Crystal, Symmetry, Functional, Result
Zn3O(SO4)2, P21/m, DFT (r2SCAN), "electrons per atom (filled shells, Zn 3d) 9.9; band centre from the valence band top (filled shells, Zn 3d) -4.29 eV; electrons per atom (filled shells, S 3p) 1.2; band centre from the valence band top (filled shells, S 3p) -6.74 eV; electrons per atom (filled shells, O 2p) 5.0; band centre from the valence band top (filled shells, O 2p) -3.42 eV"
Ag6AuSb, P-1, DFT (r2SCAN), mean Bader charge (Ag) 0.06 e; mean Bader charge (Au) -0.40 e; mean Bader charge (Sb) 0.01 e
AlAuHf2, Amm2, DFT (r2SCAN), states at Fermi level with spin-orbit coupling 0.78 per eV per atom
C18H12N6NiS4, P-1, r2SCAN+rVV10, electron effective mass 8.90 m_e
B2Fe4Sc, Cmmm, DFT (r2SCAN), elastic constant (C44) 95.5 GPa; elastic constant (C55) 200 GPa; elastic constant (C66) 98.3 GPa
GaGeSr, P6_3/mmc, DFT (r2SCAN), resistivity times mean free path along worst axis 36.3 ×10⁻¹⁶ Ω m²
Ge3Ru3Sc2Zr, Amm2, DFT (r2SCAN), nearest neighbours (Ru–Ge) 2.47 Å; nearest neighbours (Sc–Ge) 2.74 Å; nearest neighbours (Zr–Ge) 2.77 Å
Tl2CuCl2F2, Cmce, r2SCAN+U+rVV10, field gradient Vzz (Tl) 5.32 ×10²¹ V/m²; field gradient's asymmetry (Tl) 0.00; field gradient Vzz (Cu) -14.2 ×10²¹ V/m²; field gradient's asymmetry (Cu) 0.58; quadrupole coupling size (Cu) 75.3 MHz; highest NQR line (Cu) 39.7 MHz
Sr2Pt3Zn6, P-62m, DFT (r2SCAN), permittivity at 633 nm (ε1) -11; permittivity at 633 nm (ε2) 14
NbNiAl, I4mm, DFT (r2SCAN), interband ε2 (3 eV) 20; interband ε2 (5 eV) 12
V12NiSi3, Pmmm, DFT (r2SCAN), field gradient Vzz (Ni) -1.58 ×10²¹ V/m²; field gradient's asymmetry (Ni) 0.08; quadrupole coupling size (Ni) 6.20 MHz; highest NQR line (Ni) 3.10 MHz
AcCs2F12Mg3, R-3m, hybrid DFT (HSE06), calculated gap of one spin 9.53 eV
AmRa2S6, P4_2/nmc, r2SCAN+rVV10, nearest neighbours (S–S) 2.06 Å; nearest neighbours (Am–S) 2.77 Å; nearest neighbours (Ra–S) 3.30 Å
CaMgRh4, F-43m, DFT (r2SCAN), permittivity at 633 nm (ε1) -18; permittivity at 633 nm (ε2) 19
Na5O6Tc, C2/m, hybrid DFT (HSE06), calculated least direct gap 2.75 eV; calculated band gap with spin-orbit coupling 2.74 eV
CuO6WZn2, P2_1/c, r2SCAN+U, field gradient Vzz (Cu) -13.1 ×10²¹ V/m²; field gradient's asymmetry (Cu) 0.10; quadrupole coupling size (Cu) 69.4 MHz; highest NQR line (Cu) 34.8 MHz; field gradient Vzz (Zn) -4.02 ×10²¹ V/m²; field gradient's asymmetry (Zn) 0.70